Calculated properties

When Cu4V2O9 in P-1 is calculated with r2SCAN, the highest magnetic moment on any atom is 0.45 Bohr magnetons, the magnetic polarization J is 0.00 T and the energy change from FM to the most stable non-FM ordering is -284 meV per magnetic atom.
We ran r2SCAN on AuCrSe2 in P63/mmc and found that its highest magnetic moment on any atom is 2.89 Bohr magnetons, its magnetic polarization J is 0.00 T and its energy change from FM to the most stable non-FM ordering is -6 meV per magnetic atom.
When KVMoF6 in #47 is calculated with r2SCAN+U, the highest magnetic moment on any atom is 2.26 Bohr magnetons, the magnetic polarization J is 0.00 T and the energy change from FM to the most stable non-FM ordering is -57 meV per magnetic atom.
When Mn3PN4 in P-43m is calculated with r2SCAN, the highest magnetic moment on any atom is 3.52 Bohr magnetons, the magnetic polarization J is 0.54 T, the magnitude of the spin polarisation of the Fermi-level density of states is 100 % and the energy change from FM to the most stable non-FM ordering is -380.6 meV per magnetic atom.
We ran r2SCAN on Ca2ScIrO6 in #12 and found that its highest magnetic moment on any atom is 0.84 Bohr magnetons, its magnetic polarization J is 0.19 T, its magnitude of the spin polarisation of the Fermi-level density of states is 100 % and its energy change from FM to the most stable non-FM ordering is 18 meV per magnetic atom.
We ran r2SCAN+U+rVV10 on FeCrBr4 in P21/c and found that its highest magnetic moment on any atom is 3.61 Bohr magnetons, its magnetic polarization J is 0.00 T and its energy change from FM to the most stable non-FM ordering is -7.8 meV per magnetic atom.
When WMn6Ir6 in #139 is calculated with r2SCAN, the highest magnetic moment on any atom is 3.64 Bohr magnetons, the magnetic polarization J is 0.00 T, the magnitude of the spin polarisation of the Fermi-level density of states is 0.0 % and the energy change from FM to the most stable non-FM ordering is -308 meV per magnetic atom.
When Ba2MnO4 in #139 is calculated with r2SCAN+rVV10, the highest magnetic moment on any atom is 2.46 Bohr magnetons, the magnetic polarization J is 0.00 T and the energy change from FM to the most stable non-FM ordering is -50 meV per magnetic atom.
When K2CoAs2 in #63 is calculated with r2SCAN+rVV10, the highest magnetic moment on any atom is 1.62 Bohr magnetons, the magnetic polarization J is 0.00 T, the magnitude of the spin polarisation of the Fermi-level density of states is 0.0 % and the energy change from FM to the most stable non-FM ordering is -5.4 meV per magnetic atom.
We ran PBE on Eu3Ge4 in Immm and found that its highest magnetic moment on any atom is 6.77 Bohr magnetons, its magnetic polarization J is 0.50 T, its magnitude of the spin polarisation of the Fermi-level density of states is 16 % and its energy change from FM to the most stable non-FM ordering is -6 meV per magnetic atom.
When Sc2TcO5 in #1 is calculated with r2SCAN, the highest magnetic moment on any atom is 1.66 Bohr magnetons, the magnetic polarization J is 0.00 T and the energy change from FM to the most stable non-FM ordering is -39 meV per magnetic atom.
We ran r2SCAN on KFe(CO3)2 in #205 and found that its highest magnetic moment on any atom is 3.98 Bohr magnetons, its magnetic polarization J is 0.00 T and its energy change from FM to the most stable non-FM ordering is -13 meV per magnetic atom.
When CeCoIn5 in #123 is calculated with r2SCAN, the highest magnetic moment on any atom is 1.06 Bohr magnetons, the magnetic polarization J is 0.00 T and the magnitude of the spin polarisation of the Fermi-level density of states is 0.0 %.
When MnCrSbO6 in #113 is calculated with r2SCAN+U, the highest magnetic moment on any atom is 2.78 Bohr magnetons, the magnetic polarization J is 0.75 T, the magnitude of the spin polarisation of the Fermi-level density of states is 100 % and the energy change from FM to the most stable non-FM ordering is 7 meV per magnetic atom.
When HgMn2Te2 in I4/mmm is calculated with r2SCAN+rVV10, the highest magnetic moment on any atom is 4.18 Bohr magnetons, the magnetic polarization J is 0.00 T and the energy change from FM to the most stable non-FM ordering is -337.9 meV per magnetic atom.
We ran r2SCAN on Mn2Co3NiSi2 in #224 and found that its highest magnetic moment on any atom is 3.34 Bohr magnetons, its magnetic polarization J is 1.44 T, its magnitude of the spin polarisation of the Fermi-level density of states is 100 % and its energy change from FM to the most stable non-FM ordering is 138 meV per magnetic atom.